Compound, System, Functional, Remark, Change in the vacuum energy level from the adsorbate-free to the adsorbate-covered surface [eV]
chlorine-passivated Si(100)-2×1 surface with a single Cl on every dimer atom, "reacted SOCl2 (split into Cl2S (with no bond to the surface) and O (on Si)), 0.85 nm⁻² coverage", r2SCAN on r2SCAN+rVV10 geometries, other products may be lower, 0.09
α-cristobalite SiO2(101) surface with 4.9 single silanol groups per nm², "adsorbed product of the step O-Fe(C5H5)* + H2O → O-Fe(OH)* + CpH (earlier: FeCp2 binds at O-H and loses Cp as CpH), 0.61 nm⁻² coverage", r2SCAN on r2SCAN+rVV10 geometries, the product may have lower forms, -0.14